DFT results

| crystal | space group | system | theory | remark | result |
|---|---|---|---|---|---|
| ZnInGaO4 | #160 | Zr incorporated on the In sublattice, ordered structure, +1 charge state, defect concentration 1×10²⁰ cm⁻³, 300 K, RTA, electron-phonon scattering neglected | r²SCAN + T-matrix and Boltzmann transport | this method missed its lab check on dopants that give free carriers; the defect's scattering is probably a little low; the change in the bonds probably reaches beyond the atoms calculated; the real, disordered material conducts heat much less well | upper cutoff frequency for 50% of the cumulative phonon thermal conductivity 1.7 THz; phonon mean free path at 50% cumulative thermal conductivity 200 nm |
| Ge in place of one Mo atom 0.7 Å below the stepped Mo(321) surface | - | - | r²SCAN+rVV10 on rescaled rev-vdW-DF2 geometries | the same calculation in rev-vdW-DF2 missed its lab check on pure metals | substitutional formation energy E_form (Ge supplied by solid germanium, Mo removed to solid molybdenum) -1.52 eV; impurity segregation energy, E(this site) − E(same site type 4.0 Å deep) -1.60 eV |
| clean (100)-oriented TiN surface | - | reaction RuO4 → RuO3* + O* at a full inhibitor layer of N,N-dimethylaniline (bound by PhNMe2 → C8H10N* + ½ H2; 2.2 per nm²), surface cell area 1.78 nm² | r²SCAN+rVV10 | not checked against measurements; its electronic state is in doubt | E(adsorbed products) − E(separated reactants) -5.97 eV |
| CsCl-type NiAl | - | Y incorporated on the Al sublattice | PBEsol | not checked against measurements | ΔEf at a hydrostatic volume change ΔV/V0 = -1.5% 228 meV; ΔEf at a hydrostatic volume change ΔV/V0 = +1.5% -222 meV; ΔEf at -2% biaxial strain in the (001) plane 234 meV; ΔEf at +2% biaxial strain in the (001) plane -179 meV; strain-induced shift in formation energy, uniaxial stress along [100], ε = -1% 34 meV; strain-induced shift in formation energy, uniaxial stress along [100], ε = +1% -29 meV |
| the reaction SiH2OC(CF3)(CHC(CF3)(O))* → hfac* + SiH2* on Cu(111) | - | hfac: hexafluoroacetylacetonate | rev-vdW-DF2 | this method missed its lab check | activation energy (Ea) relative to the adsorbed reactant state 0.62 eV |
| bare ruthenium(0001) | - | reaction Hf(NEtMe)4 → C12H31HfN4* + H* (by C-H scission; Hf(NEtMe)4 = tetrakis(ethylmethylamido)hafnium) at a full inhibitor layer of butanal (bound by butanal → C4H7O* + ½ H2; 3.8 per nm²), less one molecule per cell,, surface cell area 1.57 nm² | r²SCAN+rVV10 | not checked against measurements; the inhibitors move aside, over an unknown barrier | apparent barrier (transition state vs. separated reactants) -0.27 eV; surface reaction barrier starting from the adsorbed state 0.94 eV; TS energy on the inhibited surface relative to that on the uninhibited surface, each at its best site 3.19 eV; E(adsorbed products) − E(separated reactants) -1.13 eV |
| the aqueous oxidation of the Ge-Si bond of Ge(SiH3)(OH)2-SiH3 (a cluster model of SiGe) by H2O2 with F⁻ | - | 3 further explicit waters, etchant at 1 mol/L, its parts already together, multistep oxidation | ωB97M-V/SMD//B3LYP-D4 | this method missed its lab check; ωB97M-V's barriers for Ge and SiGe are far above those from measured etch rates | gas-phase electronic contribution to the activation free energy at 25 °C 51.5 kJ mol⁻¹; continuum solvation contribution to the Gibbs energy of activation at 25 °C 20.7 kJ mol⁻¹; zero-point component ΔE_ZPE of the Gibbs activation energy at 25 °C -5.9 kJ mol⁻¹; thermal correction to ΔH‡ at 25 °C (ZPE not included) -0.8 kJ mol⁻¹; −TΔS‡ at 25 °C 3.8 kJ mol⁻¹ |
| α-Al2O3 | #167 | Ge incorporated on the Al sublattice adjacent to an O vacancy, most favourable atomic arrangement for each defect charge | r2SCAN | not checked against measurements | relaxation volume (charge state -1, electron reservoir at the VBM) 9.2 Å³; relaxation volume in charge state -1 with the Fermi level at the conduction band minimum 1.3 Å³; biaxial strain coefficient of the formation energy ((001) plane, tensile strain positive) in charge state -1, Fermi energy at the valence-band maximum -351 meV/%; strain derivative of the defect formation energy for uniaxial stress along [100] (tensile strain positive), charge state -1, EF at the VBM, minimum over defect orientations -129 meV/%; max. dE_f/dε over orientations (uniaxial stress ∥ [100], tensile ε > 0, q = -1, EF = E_VBM) -114 meV/% |
| adlayer of TiCp on Si-terminated C49-TiSi2(021) (axes a < c < b) | - | supercell area of 1.36 nm² | rev-vdW-DF2 | not checked against measurements; at best metastable in rev-vdW-DF2; a forced packing, past saturation | average formation energy per adsorbate at a coverage of 5.2 nm⁻², relative to bulk Ti and gas-phase CH4 and H2 4.52 eV |
| orthorhombic antipolar Hf0.25Zr0.75O2 (space group No. 61, Pbca) containing uncompensated oxygen vacancies on 4.69% of the O sublattice | - | fully relaxed, single Zr24Hf8O61 SQS | r²SCAN+rVV10 | not checked against measurements | computed band gap (counting any defect levels) 1.55 eV |
| amorphous SiO2 surface with 4.1 OH nm⁻² | - | etch step (*O)2SiF2 + HF(g) + H2O(g) → (*O)SiF3 + *OH + H2O(g) (HF breaking the Si-O back bond, with H2O as the proton's relay; once the site has reacted with 1 HF), bonded neighbors of one Si in the initial state: F (1.57 Å), F (1.58 Å), O (1.59 Å), O (1.61 Å), lateral cell area 1.45 nm² | r²SCAN+rVV10 | one patch of a glass that a learned potential made; one site of one small amorphous model; the surface is metastable, as it has a lower form | Si-F distance of the newly formed bond in the product 1.57 Å; O-H distance of the newly formed bond in the product 0.97 Å |
| gas-phase silylation reaction TaCl5 + SiH2Cl2 → Ta(SiHCl2)Cl4 + HCl | - | - | PBE0-D3(BJ)//ωB97X-D3(BJ) | not checked against measurements | activation enthalpy at 298 K relative to the separated reactants on the singlet surface 129.0 kJ mol⁻¹ |